DFT results

We ran r2SCAN+rVV10 on Y4CTe2 (C2/m) and found that its electric field gradient V_zz at C is 0.46 ×10²¹ V/m², its C-site field-gradient asymmetry parameter is 0.69, its electric field gradient V_zz at Te is 13.5 ×10²¹ V/m² and its Te-site field-gradient asymmetry parameter is 0.27. When InAlIrO6 (P-31c) is calculated with r2SCAN, the avg. Bader vol. (In) is 11.7 Å^3, the avg. Bader vol. (Al) is 3.1 Å^3, the avg. Bader vol. (Ir) is 10.6 Å^3 and the avg. Bader vol. (O) is 12.2 Å^3. When Y4Ru2Pd (R-3m) is calculated with r2SCAN, the avg. Bader vol. (Y) is 16.8 Å^3, the avg. Bader vol. (Ru) is 33.2 Å^3 and the avg. Bader vol. (Pd) is 24.1 Å^3. When TlAgCeBr6 (P-31c) is calculated with r2SCAN+rVV10, the effective mass of holes in the a–b plane is 1.7 mₑ and the hole effective mass along c is 1.6 mₑ.